Simulation summary

Compound, System, Method, Remark, Result
O vacancy with 2 H atoms added near the interface between Si4O5N2 and Si(001), 1.5 Å into the a-Si4O5N2 from interface 1, r²SCAN, one site in one model; one charge is only metastable; its depth differs with its charge; the same calculation in HSE06 missed its lab check, transition level above valence band of Si (+1/0) -1.57 eV
O interstitial near the Si(001) interface with HfSiO4, "0.8 Å into the Si from interface 2, the lower (001) face of Si against HfSiO4, bonded to 2 Si at charge 0, bonded to 1 Hf + 1 Si at charge -2", HISS, one site in one model; a metastable level in HSE06; includes a wider rearrangement of the stack; the defect moves or rebonds away from this site; its depth differs with its charge; the same calculation in HSE06 missed its lab check, transition level above valence band of Si (-1/-2) 0.16 eV